When magnesium and tungsten co-doped HfO2, monoclinic P21/c polymorph, 6.25% and 6.25% of cation sites respectively (stress-free, Hf28Mg2W2O64 SQS supercell, one configuration) is calculated with HSE06 on r²SCAN+rVV10 geometries (remark: not checked against measurements), the offset of the highest occupied level from that of the polar Pca2_1 phase, aligned at the anions is 0.02 eV and the conduction band minimum relative to that of the polar Pca21 phase (aligned at the anions) is -0.09 eV.
When a Zn atom (bonded to 4 O; 4.00 Å from the defect) at an O vacancy (charge 0; the missing O was bonded to 1 In, 1 Ga and 2 Zn; nearest metals In at 1.6 Å, Ga at 1.9 Å, Zn at 2.1 Å, Zn at 2.1 Å and Zn at 3.5 Å) in a-InGaZnO (In:Ga:Zn = 1:3:6) is calculated with HSE06 on r²SCAN geometries (remark: such values missed their lab check; a learned potential made the glass), the ⁶⁷Zn quadrupolar coupling constant C_Q is 27.0 MHz.
We ran r²SCAN on the (P(Si)–Hf(Si)) defect complex in beta-Si3N4 (net charge -3 e) (remark: such values missed their lab check) and found that its defect-induced change in the 2p binding energy of one silicon atom 2.8 Å from the center of the defect (initial-state model, relative to the perfect crystal) is -2.09 eV, its defect-induced change in the 1s binding energy of one nitrogen atom 2.9 Å from the center of the defect (initial-state model, relative to the perfect crystal) is -2.28 eV, its initial-state N 1s core-level binding-energy shift relative to the perfect crystal (single atom 3.4 Å from the defect center, lower value of the 2 inequivalent sites at that distance) is -1.11 eV, its initial-state N 1s core-level shift (CLS, binding-energy scale) from pristine bulk for one atom in the shell 3.4 Å from the defect center, higher in value of the shell's 2 site classes is -0.80 eV, its defect-induced change in the 1s binding energy of one nitrogen atom 3.5 Å from the center of the defect (initial-state model, relative to the perfect crystal) is -3.53 eV and its defect-induced change in the 2p binding energy of one silicon atom 3.6 Å from the center of the defect (initial-state model, relative to the perfect crystal) is -1.07 eV.
We ran CCSD(T)//ωB97X-D3(BJ) on the gas-phase dissociation SnCl3(NHMe) → SnCl3 + NHMe (remark: not checked against measurements) and found that its 0 K bond dissociation energy is 2.86 eV.
When the cleavage of adsorbed Si3H8 to adsorbed SiH3SiH2SiH2 plus adsorbed H on Ni/Si-terminated NiSi(111) precovered to 1.9 dmap per nm² (1.54 nm² cell, dmap: 1-dimethylamino-2-propoxide) is calculated with harmonic transition-state theory on rev-vdW-DF2 (remark: this method missed its lab check on clean surfaces' barriers; the layer rearranges into a lower form than its reference; the layer has a lower arrangement that the search missed; getting through the layer probably has a higher barrier; no saddle, as the path falls straight to the products), the lg(k_rev/s⁻¹) at 300 °C, site-normalised, unit coverages is 1.6.
We ran r²SCAN on Be substituting for Pt at the unstable stacking fault for 1/6[11-2] slip on (111) in Pt (Fm-3m, no. 225) (remark: not checked against measurements) and found that its segregation energy at the site closest to the fault plane (negative = bound) is 0.092 eV, its E_seg at the most stable site near the fault, negative for binding is -0.037 eV and its change in fault energy per 1% of sites, estimated for a dilute random solid solution is -2.7 mJ/m².
When a Si atom (in C3H9Si; bonded to 3 C, and to F of the surface) of reacted SiMe3Cl (split into C3H9FSi (with F from the slab, with no bond to the surface) and Cl (on Zn)) on fluorinated wurtzite ZnO(0001), with 5.6 bridging F per nm² (surface coverage 0.92 nm⁻²) is calculated with PBEsol ΔSCF on r²SCAN+rVV10 geometries (remark: its lab check passed, but had no case like this; the slab has an unscreened polarization field; the slab's own field lowers the top's lines by roughly 0.2 eV against the substrate's; other products may be lower), the Si 2p3/2 BE (vs. E_vac of the adsorbate-free surface, one-point calibration to experiment) is 106.95 eV.
We ran HSE on the (Mg(Al)–Hf(Al)) defect complex in w-AlN (charge +1, spin 1/2, about Cs symmetry, nucleus: Al with 4 N at 1.87 to 1.91 Å, 1.91 Å from the atom with the most spin) (remark: the isotropic part lacks core polarization) and found that its smallest-magnitude principal value of the ²⁷Al hyperfine tensor is -24.9 MHz, its principal ²⁷Al hyperfine coupling of second-largest magnitude is -27.6 MHz and its largest-magnitude principal value of the ²⁷Al hyperfine tensor is -28.6 MHz.
We ran r²SCAN on an N vacancy near the interface of pseudomorphic Al0.25Ga0.75N on GaN(0001) (1.6 Å into the GaN from interface 1, the Ga face, (0001), of GaN against Al0.25Ga0.75N, total charge +1, reaction: the N vacancy + H2 → 2 H on its cations) (remark: one path at one site in one model; not checked against measurements) and found that its forward barrier height is 0.12 eV, its reverse barrier is 1.97 eV and its ΔE = E_final − E_initial is -1.85 eV.
When an ordered monolayer of the thiol C4H10S (R-SH → RS* + H*, R = butyl, H* on a surface anion) on bare tetragonal SrTiO3(001), TiO2-ended is calculated with optB88-vdW on rev-vdW-DF2 geometries (remark: this kind of calculation missed its lab check; at one density or more, protons moved, so the layer isn't quite the equation's product), the molecular surface concentration (3.3 or 4.95, whichever has the lower energy per molecule) is 4.95 molecules/nm².
We ran DD-PBE0 on HSE06 geometries on interstitial Cr in zinc-blende SiGe (F-43m) (an ordered alloy, charge +1, spin 5/2, about Td symmetry, nucleus: Cr with 4 Si at 2.51 Å and 6 Ge at 2.81 to 2.82 Å, part of the defect and with the most spin) and found that its spin density integrated over the atom's Voronoi cell is 3.843 electrons.
We ran PBEsol ΔSCF on r²SCAN+rVV10 geometries on a surface Hf atom (bonded to 4 O and 2 F, and to C of the adsorbate; 1.0 Å below the adsorbate-free surface's top heavy atom) beside intact adsorbed C2H4 on (001) facet of monoclinic-phase HfO2, fluorinated to 7.6 bridging F per nm² (surface coverage 0.95 nm⁻²) (remark: its lab check passed, but had no case like this; one of several forms of this termination; the surface is metastable, as it has a lower form; less sure for a transition metal in a compound) and found that its Hf 4f7/2 chemical shift referenced to the substrate's own Hf 4f7/2 line is 0.19 eV.